compound  system  method  remark  result
Si(100)-(2×1) slab fully H-capped at the dimers, one H per dimer atom  etch step (*Si)2SiF2 + HF(g) + H2O(g) → (*Si)SiF3 + *SiH + H2O(g) (HF breaking the Si-Si back bond, with H2O as the proton's relay; once the site has reacted with 1 HF), 1.18 nm² cell  ωB97M-V//r²SCAN+rVV10  not checked against measurements  co-adsorption energy of both molecules before reaction (negative if bound) -0.80 eV; reaction energy (from the separated reactants to the separated products) -1.32 eV; reaction energy (from the separated reactants to the adsorbed products, before desorption) -1.46 eV; desorption energy of the gaseous product 0.13 eV
molecular O2 interstitial defect in amorphous InZnO (In/Zn = 1/2)  at a site beside a void where it rests at charge 0 as a triplet O2 molecule, with O bonded to no metal, and O bonded to Zn at 2.34 Å, Zn at 2.44 Å  r2SCAN  a learned potential made the glass; not checked against measurements, and a related check on crystals missed; one site in one model; includes a lasting rearrangement of the glass  transition level below conduction band (0/-1) 0.22 eV